Computed values

An isolated sheet of W2O3I4 (No. 12) (1L) was studied in PBEsol (remark: doubtful: it includes the strain energy of another functional's geometry), where its heat of formation equals -1.27 eV atom⁻¹.
CaMgAu2 (P4/mmm) was studied in TM (remark: doubtful: it includes the strain energy of another functional's geometry), where its heat of formation equals -0.55 eV atom⁻¹.
MoWTaSe6 (No. 8) was studied in r²SCAN (remark: doubtful: it includes the strain energy of another functional's geometry), where its heat of formation equals -0.75 eV atom⁻¹.
Cu2SrO2 (No. 141) was studied in MACE-MPA-0 (machine-learned potential), where its heat of formation equals -1.48 eV atom⁻¹.
ordered In0.875Al0.125P (No. 42) was studied in PET-OMat-S+D3(BJ) (machine-learned potential), where its heat of formation equals -0.24 eV atom⁻¹.
Within rev-vdW-DF2, N2SI2 (No. 14) is found to have a heat of formation of 0.41 eV atom⁻¹.
Within HSE06, a sheet of MgPSe3 is found to have a heat of formation of -0.72 eV atom⁻¹.
Within rSCAN, IrPdV14 (No. 221) (remark: doubtful: it includes the strain energy of another functional's geometry) is found to have a heat of formation of -0.19 eV atom⁻¹.
Within r2SCAN+SOC, ScYGe4 (No. 13) (remark: doubtful: it includes the strain energy of another functional's geometry) is found to have a heat of formation of -0.45 eV atom⁻¹.
Within PET-OMat-S (machine-learned potential), Ga2Fe5Mn5 (No. 12) is found to have a heat of formation of -0.03 eV atom⁻¹.
Y6CSe3S2 (No. 12) was studied in PET-OMat-S (machine-learned potential), where its heat of formation equals -1.73 eV atom⁻¹.
Sc6WSb2 (P-62m) was studied in r²SCAN, where its heat of formation equals -0.59 eV atom⁻¹.
Within r²SCAN, Ti3In3Al2 (P-62m) is found to have a heat of formation of -0.27 eV atom⁻¹.
Within r2SCAN+SOC, Ti4Hf3C2N5 (No. 160) (remark: doubtful: it includes the strain energy of another functional's geometry) is found to have a heat of formation of -1.68 eV atom⁻¹.
PbSn3Ru2 (No. 42) was studied in OFR2, where its heat of formation equals -0.02 eV atom⁻¹.
Zr3O (No. 182) was studied in BLYP (remark: doubtful: it includes the strain energy of another functional's geometry), where its heat of formation equals -1.41 eV atom⁻¹.